Simulation summary

## Cu2MoO4 [P4/nbm]
HSE06 results
total magnetic moment per atom: 0.00 μB/atom

## K2CdGeO4 [Pc]
HSE06 results
total magnetic moment per atom: 0.00 μB/atom